According to DD-PBE0 on HSE06 geometries, Pd at the Al position (Pd_Al) in AlN (aluminum nitride) (charge -2, spin 1/2, about Cs symmetry, nucleus: Pd with 4 N at 2.15 to 2.31 Å, part of the defect and with the most spin) (remark: transition-metal guests' couplings missed their lab check; the orbital term is left out, and may be large) has a ¹⁰⁵Pd isotropic hyperfine coupling constant A_iso of 80.4 MHz and a b(¹⁰⁵Pd) [A∥ = a + 2b] of -39.1 MHz.